Calculated properties

Compound, Symmetry, System, Functional, Remark, Result
In2GaP2As, Cm, "(010) slab, 6.1 Å film", GGA-PBEsol, -, ionization energy 5.12 eV
Ca3GaO, Pm-3m, "Ge replacing Ga, 1 in 8", r2SCAN-L, doubtful: it includes the strain energy of another functional's geometry, substitution energy -0.85 eV
SrYAgSe3, C2/m, "neutral Se on the Ag site, 36-atom cell", DFT-LDA, doubtful, net spin moment of the cell 0.333 μB; largest spin moment on one atom 0.065 μB
Al2Co2Ni2CuAg, Cmmm, -, HSE, -, calculated band gap 0.00 eV
PdPt2Sb2, R-3m, -, SG4, doubtful: it includes the strain energy of another functional's geometry, energy of formation -0.39 eV/atom
B5N4P, Imm2, "neutral Li interstitial, 70-atom cell, from the pure elements", HSE, doubtful: it includes the strain energy of another functional's geometry, defect formation energy 5.26 eV
CaRuRhAs2, I-4m2, "(100) slab, 4.1 Å film", DFT-LDA, doubtful, density of states within about 0.2 eV of the Fermi level 0.727 states/eV per atom
Sc6SnGeN, F-43m, -, HSE, -, calculated band gap 0.00 eV
ScCr2Te4, C2/m, "(001) slab, 12.2 Å film", MACE-MPA-0 (machine-learned potential), -, surface energy 0.73 J/m2
NbVO5, Pnma, "Bi replacing Nb, 1 in 4", GGA-PBEsol, -, substitution energy 7.40 eV
Sr2Li2CuAgO4, C2, -, r²SCAN, -, hole mass (harmonic mean over directions) 1.266 m_e; energy of mixing from SrLiCuO2 and SrLiAgO2 in the P-4m2 structure -15.21 meV/atom
Li3VOF5, P1, "Cr substituting for V, 1 in 4", r2SCAN+rVV10, -, net spin moment of the cell 5 μB; largest spin moment on one atom 1.726 μB